Computed values

PBEsol predicts that a (11-20)-oriented surface of ZnMgO<sub>2</sub> (P3m1, no. 156) (6.6 Å film) (remark: doubtful: it includes the strain energy of another functional's geometry) has a surface energy of 1.38 J/m².